Calculated properties

Calculations on an O vacancy near the interface of SiO$_2$ on Si$_{0.75}$Ge$_{0.25}$(001) at the in-plane lattice constant of Si (5.7 Å into the amorphous SiO2 from interface 1, total charge 0, reaction: Si-Si + HF → Si-F + H-Si) with r2SCAN+rVV10 (remark: one path at one site in one model; not checked against measurements) yield a reverse reaction barrier of 3.72 eV.
Calculations on the reaction Mg(C5H5)2(g) + H* → MgC5H5* + C5H6(g) (exchange with a surface group; the molecule's C atom bonds to the surface group's H atom, and the rest of the molecule stays on the surface) at a surface Ga atom on In$_{0.25}$Ga$_{0.75}$N(0001) surface with hydrogen adatoms (H on three top atoms in four, 1.11 nm² cell) with ωB97M-V//r2SCAN+rVV10 (remark: not checked against measurements; one random arrangement of the alloy) yield a backward barrier, largest climb from a minimum to a saddle of 0.86 eV.
With HSE06-D3(BJ)//r2SCAN+rVV10 with a ωB97M-V cluster correction, we obtain for the reaction Ta-O-H* + SiH3(NiPr2) → Ta-O-SiH3* + HNiPr2 (next cycle's ligand exchange; following O-H* + TaCl5 → O-TaCl4* + HCl and then O-TaCl4* + H2O → O-TaCl3(OH)* + HCl and then O-TaCl3(OH)* + H2O → O-TaCl2(OH)2* + HCl and then O-TaCl2(OH)2* + H2O → O-TaCl(OH)3* + HCl and then O-TaCl(OH)3* + H2O → O-Ta(OH)4* + HCl; the grafted Ta is bonded to one O and one OH of the surface) on hydroxylated α-cristobalite SiO$_2$(101) (single silanols, 4.9 OH/nm²) (1.63 nm² cell) (remark: r2SCAN+rVV10 missed its lab check on barriers; a barrierless path may exist; a higher saddle may lie on the way; the saddle covers only a later part of the step; the saddle covers only part of the step) a reverse activation barrier E$_a$,r with respect to the adsorbed products of 0.45 eV.
Calculations on an intact O site in the near-interface region of amorphous SiO$_2$ on β-Ga$_2$O$_3$(-201) (0.4 Å into the amorphous SiO2 from interface 1, total charge +1, reaction: O-H → H on another O, sought towards the channel's middle) with r2SCAN meta-GGA (remark: one path at one site in one model; not checked against measurements) yield a reverse reaction barrier of 0.41 eV.
Calculations on the reaction O-H* + SiMe2(NMe2)2 → O-SiMe2(NMe2)* + HNMe2 (first ligand exchange) on m-HfO$_2$(-111) surface with mixed hydroxylation, 2.3 bridging and 2.3 terminal OH per nm² (1.31 nm² cell) with RPBE//r2SCAN+rVV10 (remark: r2SCAN+rVV10 missed its lab check on barriers; a higher saddle may lie on the way; a lower path may exist; other bonds change too; the barrier may be largely the molecule's release from another site) yield a backward barrier, largest climb from a minimum to a saddle of 1.48 eV.
Calculations on the etch step (*Ge)(*GeF)(*Si)SiF + F(g) → (*Ge)(*GeF)SiF2 + *Si• (F• breaking the Si-Si back bond) on Si$_{0.5}$Ge$_{0.5}$(100)-(2×1), with one F on each dimer atom (at a site where one Si atom starts bonded to F at 1.59, Si at 2.36, Ge at 2.39, Ge at 2.47 Å, 1.22 nm² cell) with HSE06-D3(BJ)//r2SCAN+rVV10 (remark: this method missed its lab check on barriers; a barrierless path may exist; a structure isn't fully relaxed; its electronic state is in doubt; one random arrangement of the alloy; semilocal DFT tends to lower or remove radicals' barriers; the etchant has already bound at the start; the saddle covers only part of the step; the saddle may be that of another motion) yield an activation energy of the reverse reaction of 1.13 eV.
With RPBE//r2SCAN+rVV10, we obtain for the etch step (*Si)2(*SiH)Si(NH2) + HCl(g) → (*Si)2(*SiH)SiCl + NH3(g) (HCl replacing NH2) on Si(100)-(2×1) surface with one NH$_2$ and one H per dimer (all NH$_2$ on the same side of the dimer row) (1.18 nm² cell) (remark: r2SCAN+rVV10 missed its lab check on barriers; a higher saddle may lie on the way; the saddle covers only a later part of the step; the saddle covers only part of the step) a reverse activation barrier with respect to the adsorbed final state of 0.48 eV.
Calculations on an O vacancy near the interface of SiO$_2$ on Si$_{0.5}$Ge$_{0.5}$(001) at the in-plane lattice constant of Si (2.0 Å into the amorphous SiO2 from interface 1, total charge 0, reaction: Si-Si + HF → Si-F + H-Si) with HSE06 hybrid DFT (remark: one path at one site in one model; an end point may not be fully relaxed; more than one step, with one saddle converged; the path dips below its end; the products have a lower arrangement; not checked against measurements) yield a reverse reaction barrier of 1.69 eV.
With RPBE//r2SCAN+rVV10, we obtain for the etch step (*Ge)GeCl3 + Cl(g) → *Ge• + GeCl4(g) (Cl• breaking the last Ge-Ge back bond; once the site has reacted with 2 HCl) on Ge(111), with one H on each top Ge atom (1.25 nm² cell) (remark: r2SCAN+rVV10 missed its lab check on barriers; a barrierless path may exist; its electronic state is in doubt; semilocal DFT tends to lower or remove radicals' barriers) a reverse barrier height referenced to the adsorbed products of 2.62 eV and an overall energy barrier, desorption included (largest energy rise from any state to any later state) of 0.26 eV.
With rev-vdW-DF2//r2SCAN+rVV10, we obtain for the etch step PF3(g) → F (on 3 Sr and 1 Ti) + PF2 (on 1 O and 2 Sr), with the surface's Ti-O, Sr-O and Sr-O parted (PF3 breaking its P-F bond) on bare tetragonal SrTiO3(001), SrO-ended (1.21 nm² cell) (remark: not checked against measurements; the path starts from an adduct; the saddle covers only a later part of the step; the saddle covers only part of the step; the saddle may be that of another motion) an activation energy of the reverse reaction of 0.26 eV.
With rev-vdW-DF2//r2SCAN+rVV10, we obtain for the etch step (*C)SiF3 + HF(g) + H2O(g) → *CH + H2O(g) + SiF4(g) (HF breaking the last Si-C back bond, with H2O as the proton's relay; once the site has reacted with 2 HF) on H-covered 4H-SiC(0001) with one adatom bound to each topmost Si (0.98 nm² cell) (remark: r2SCAN+rVV10 missed its lab check on barriers; a barrierless path may exist; a higher saddle may lie on the way; a lower path may exist; may include the relief of strain in an etched pit; on the hexagonally stacked one of this polytype's two terraces; the saddle covers only a later part of the step; the saddle covers only part of the step) a reverse activation barrier with respect to the adsorbed final state of 4.16 eV.
Calculations on the etch step (*N)2(*NH)Si(OH) + HF(g) + NH3(g) → (*N)2(*NH)SiF + H2O(g) + NH3(g) (HF replacing OH, with NH3 as the proton's relay) on β-Si$_3$N$_4$(0001) with OH and NH coverages of 6.0 and 6.0 nm⁻² (1.50 nm² cell) with HSE06-D3(BJ)//r2SCAN+rVV10 with a CCSD(T) cluster correction (remark: r2SCAN+rVV10 missed its lab check on barriers; a higher saddle may lie on the way; a lower path may exist; the saddle covers only a later part of the step; the saddle covers only part of the step; the surface is metastable, as it has a lower form) yield a reverse activation barrier with respect to the adsorbed final state of 1.51 eV.
Calculations on a threefold-coordinated Si with two O and one Si neighbours and an unpaired dangling bond, near the SiO$_2$/Si(001) interface (model 2) (0.9 Å into the amorphous SiO2 from interface 1, total charge 0, reaction: Si-H → bare Si + H in a nearby bond) with HSE06 hybrid DFT (remark: one path at one site in one model; the climb out of an intermediate well exceeds this barrier; more than one step, with one saddle converged; this method missed its lab check) yield a reverse reaction barrier of 0.40 eV.
With r2SCAN+rVV10, we obtain for Ge dangling bond back-bonded to two Ge and one O near the Al$_2$O$_3$/Ge(001) interface (0.3 Å into the Ge from interface 2, the lower (001) face of Ge against Al2O3, total charge 0, reaction: Ge-H + HF → Ge-F + H2) (remark: one path at one site in one model; the products have a lower arrangement; not checked against measurements) a reverse reaction barrier of 0.62 eV.
Calculations on an As dangling bond (backed by one As, one Ga and one In) near the interface of Al2O3 on As-terminated In0.5Ga0.5As(001) (1.4 Å into the In0.5Ga0.5As from interface 2, the lower As-terminated (001) face of In0.5Ga0.5As against Al2O3, total charge 0, reaction: among the atoms of As-H + HF, a step that breaks As-H, As-H and Al-F and forms As-F and H-H) with r2SCAN+rVV10 (remark: one path at one site in one model; a more direct path may be much lower; the end is hardly a minimum; the climb out of an intermediate well exceeds this barrier; more than one step, with one saddle converged; not checked against measurements) yield a reverse reaction barrier of 0.01 eV.
Calculations on nitrogen vacancy (V_N) in the vicinity of the Al$_2$O$_3$/Al$_{0.25}$Ga$_{0.75}$N(0001) interface (6.1 Å into the Al0.25Ga0.75N from interface 2, the N face, (000-1), of Al0.25Ga0.75N against Al2O3, total charge +1, reaction: the N vacancy + H2 → 2 H on its cations) with r2SCAN meta-GGA (remark: one path at one site in one model; the H2 is bound to the site; a doubtful saddle; no saddle lies above both ends; not checked against measurements) yield a reverse reaction barrier of 1.85 eV.
Calculations on a Ga dangling bond (backed by three N) near the interface of SiO2 on the polar faces of GaN (0.7 Å into the GaN from interface 1, the Ga face, (0001), of GaN against SiO2, total charge 0, reaction: among the atoms of Ga-F + H2O, a step that breaks Ga-O, Ga-F and O-H and forms Ga-O, Ga-O and F-H) with RPBE (remark: one path at one site in one model; a more direct path may be much lower; an end point may not be fully relaxed; may include a change elsewhere in the stack; the path dips below its end; not checked against measurements) yield a reverse reaction barrier of 0.10 eV.
With r2SCAN+rVV10, we obtain for the reaction ZrCp(NMe2)3 → Zr(C5H5)(NMe2)2* + NMe2* (dissociative adsorption) on bare (10-10) surface of wurtzite ZnO (1.34 nm² cell) (remark: this method missed its lab check on barriers; a higher saddle may lie on the way; a lower path may exist; crowded by its periodic images; the saddle covers only a later part of the step; the saddle covers only part of the step) an activation energy of the reverse reaction of 0.92 eV.
Calculations on the etch step *ZrF + HF(g) → *ZrF-F + H (on 1 O), where F is shared with Zr (HF splitting its H-F bond; once the site has reacted with 1 HF) on adsorbate-free m-ZrO$_2$(-111) (1.33 nm² cell) with ωB97M-V//r2SCAN+rVV10 (remark: not checked against measurements; a higher saddle may lie on the way; the saddle covers only a later part of the step; the saddle covers only part of the step) yield an activation energy of the reverse reaction of 0.06 eV.
With HSE06-D3(BJ)//r2SCAN+rVV10 with a CCSD(T) cluster correction, we obtain for the etch step (*C)3CF + F(g) → (*C)2CF2 + *C• (F• breaking the C-C back bond) on diamond(111):F, one F on each outermost C (0.88 nm² cell) (remark: this method missed its lab check on barriers; its electronic state is in doubt; semilocal DFT tends to lower or remove radicals' barriers) an activation energy of the reverse reaction of 1.37 eV.
With ωB97M-V//r2SCAN+rVV10, we obtain for the reaction InCH3(g) + H* → InH(CH3)* (insertion in a surface bond) at a surface Al atom on AlN(0001) surface with hydrogen adatoms (H on three top atoms in four, 1.00 nm² cell) (remark: not checked against measurements; a lower path may exist; other bonds change too) an activation energy of the reverse reaction of 1.85 eV.
Calculations on the etch step *ZnF + HF(g) → *ZnF-F + H (on 1 S) (HF splitting its H-F bond; once the site has reacted with 1 HF) on clean zb ZnS(110) slab (1.22 nm² cell) with HSE06-D3(BJ)//r2SCAN+rVV10 (remark: not checked against measurements; a barrierless path may exist; a higher saddle may lie on the way; the saddle covers only a later part of the step; the saddle covers only part of the step) yield an activation energy of the reverse reaction of 0.20 eV.
Calculations on a threefold-coordinated Si atom with one dangling bond and three Si neighbours, near the interface between Al$_2$O$_3$ and Si(001) (0.5 Å into the Si from interface 2, the lower (001) face of Si against Al2O3, total charge 0, reaction: among the atoms of Si• + HCl, a step that breaks O-H) with RPBE (remark: one path at one site in one model; a more direct path may be much lower; more than one step, with one saddle converged; the path dips below its end; not checked against measurements) yield a reverse reaction barrier of 0.18 eV.
With RPBE//r2SCAN+rVV10, we obtain for the etch step CCl4(g) → CCl3 (on 1 Ir) + Cl (on 1 Ir), where the CCl3 is held only through its Cl, with no bond from its C to the surface (CCl4 breaking its C-Cl bond) on IrO$_2$ (110) surface, no adsorbates (1.20 nm² cell) (remark: not checked against measurements; a far lower form of the product probably exists; its electronic state is in doubt) an activation energy of the reverse reaction of 0.12 eV.
Calculations on a regular near-interface Si-N bond for nitrided SiO$_2$ on polar-face 4H-SiC (0.3 Å into the amorphous SiO2 from interface 1, the Si face, (0001), of 4H-SiC against nitrided SiO2, total charge 0, reaction: among the atoms of Si-N + HCl, a step that breaks Si-C and Cl-H and forms Si-Cl, Si-C and N-H) with r2SCAN+rVV10 (remark: one path at one site in one model; a more direct path may be much lower; more than one step, with one saddle converged; not checked against measurements) yield a reverse reaction barrier of 1.92 eV.
With r2SCAN+rVV10, we obtain for an O vacancy near the interface of monoclinic HfO2(001) on amorphous SiO2 (0.8 Å into the monoclinic HfO2 from interface 2, total charge 0, reaction: among the atoms of the O vacancy + H2, a step that forms Hf-H) (remark: one path at one site in one model; a more direct path may be much lower; a doubtful saddle; no saddle lies above both ends; not checked against measurements) a reverse reaction barrier of 1.66 eV.
With HSE06-D3(BJ)//r2SCAN+rVV10, we obtain for the reaction OH* + MeSO3H → O3SMe* + H2O (surface group's replacement) on hydroxylated anatase TiO2(001), with 4.7 terminal OH per nm² (1.28 nm² cell) (remark: not checked against measurements; a higher saddle may lie on the way; the saddle covers only a later part of the step; the saddle covers only part of the step) an E$_b$,rev referenced to the adsorbed products of 0.05 eV.